[hybrid DFT (HSE06)] HgMnO3 [R-3], neutral Hg-on-Mn antisite, 40-atom cell: calculated highest occupied to lowest unoccupied eigenvalue gap = 1.154 eV, total magnetization of the cell = 1 μB, largest atomic spin magnetic moment = 2.752 μB